Calculated properties

When the (110) surface of TiMn2Al (Fm-3m) (4.2 Å film) is calculated with r2SCAN (remark: doubtful), the net magnetic moment is 1.17 μB/atom.
We ran GFN1-xTB (tight binding) on Se substituting for S (next to 1 Cd and 3 Mo) in Mo6CdS8 (R-3) (1 in 16) and found that its density of states within about 0.4 eV of the Fermi level is 0.801 states/eV per atom.
When hexagonal Au1 Ba1 O2 (P63/mmc) is calculated with PBEsol, the formation energy is -1.40 eV/atom.
We ran HSEsol on the (100) surface plane of tetragonal Ag5 In1 Sr1 (I-4m2) (thickness t = 3.6 Å) (remark: doubtful: it includes the strain energy of another functional's geometry) and found that its surface energy is 0.94 J/m2.
When cubic Ga2 Pd1 Ru1 (Fm-3m) is calculated with PBEsol, the formation energy is -0.47 eV/atom.
When the (100) surface of Pd6SnTe2 (I4mm) (4.0 Å film) is calculated with HSE06, the calculated band gap is 0.00 eV.
We ran PBEsol on Cs2MgBr4 (I4/mmm) and found that its volume is 35.7 Å³/atom.
We ran HSEsol+SOC on the (100) surface plane of orthorhombic Ga2 N1 Ta4 (Pbam) (thickness t = 10.8 Å) and found that its calculated band gap is 0.00 eV.